Task: estimate the HSEsol result for SbCl5 (antimony(V) chloride) (P63/mmc).
Answer: magnetization M 0.00 μ_B/atom

Q: What does r2SCANh give for Li2BeCl4 (I-42m)?
A: The magnetization M is 0.00 μ_B/atom.

Task: estimate the DFT-PBE result for TaBi (P-3m1).
Answer: magnetization M 0.00 μ_B/atom

Q: What does r2SCAN+rVV10 give for Cs2TlScBr6 (Fm-3m)?
A: The magnetization M is 0.00 μ_B/atom.